CsNa<sub>2</sub>SbSe<sub>4</sub> (I-42m), -0.8% uniaxial strain along [100] / DD-r²SCANH / calculated smallest direct gap 3.443 eV
Sn<sub>5</sub>S<sub>2</sub>SeTe<sub>2</sub> (I4mm), at 2 GPa / r2SCAN / length of lattice vector a 4.265 Å / lattice parameter c 30.59 Å / crystal density 5.922 g/cm3 / nearest-neighbor distance averaged over all atoms 2.810 Å / average nearest-neighbor distance at the 6-coordinate Sn site 3.039 Å
TiMo<sub>4</sub>Co intermetallic (C2/m) / r2SCAN / crystal density 9.042 g/cm3 / nearest-neighbor distance averaged over all atoms 2.645 Å / length of lattice vector a 9.629 Å / lattice parameter b 3.148 Å / lattice parameter c 6.228 Å / β angle of the conventional unit cell 107.4 deg
ZrTi<sub>5</sub>Fe<sub>4</sub>Cu<sub>2</sub> intermetallic (I4/mmm) / PBEsol+DMFT / max. long-lived d moment (PM state) 0.227 Bohr magnetons / largest equal-time local magnetic moment of any d shell 1.706 Bohr magnetons / quasiparticle mass enhancement 1/Z 1.230
Co3Mo2Al (P4/mmm) / PBEsol / ΔH<sub>f</sub> -0.21 eV atom⁻¹
magnesium mercury zinc selenide (Mg<sub>2</sub>Hg<sub>2</sub>ZnSe<sub>5</sub>) (Imm2) / PET-MAD-S 1.6 (machine-learned potential) / ΔH<sub>f</sub> -0.85 eV atom⁻¹
LaYFe2CSi2 (Cm), -2.4% uniaxial strain along [010] / HSE03 / calculated bandgap energy 0.00 eV
Mg2SrUO6 (R-3) / PBEsol / shear modulus (VRH average) 55.34 GPa / VRH Young's modulus 144.2 GPa / C<sub>11</sub> 199.2 GPa / C<sub>12</sub> 81.34 GPa / C<sub>13</sub> 77.41 GPa
LiVPt2 (P4/mmm) / TM / V/N 13.2 Å³ per atom
HfSn<sub>2</sub>SiO<sub>8</sub> (Pmm2) / r²SCAN-L (remark: doubtful: it includes the strain energy of another functional's geometry) / energy relative to the Immm ordering 19.17 meV/atom
MnMo (P4/nmm) / PBEsol+SOC (remark: not the ground state) / calculated bandgap energy 0.00 eV
Kr (Fm-3m) / LDA+SOC / calculated bandgap energy 6.56 eV [experiment: Kr (solid, Fm-3m): band gap = 11.7 eV]